First-principles data

formula & space group & theory & min. cell-doubling phonon freq. (r2SCAN, imaginary as negative) [cm^-1] & highest zone-centre mode frequency from r²SCAN, neglecting LO–TO splitting [cm^-1] & lowest Γ-point optical phonon frequency (r2SCAN, negative if imaginary) [cm^-1] & highest lattice vibrational frequency from the r2SCAN meta-GGA [cm^-1] & wavenumber of the largest imaginary mode at the r²SCAN level (written as negative, 0 if absent) [cm^-1] \\
\hline
tetragonal Ag4CuI5 (silver copper iodide) & P4/n & r2SCAN+rVV10, harmonic & -22 & 137 & -14 & 140 & -22 \\